TmTi31C32 (Cm) was studied in DFT-r2SCAN, where its heat of formation equals -0.9 eV/atom.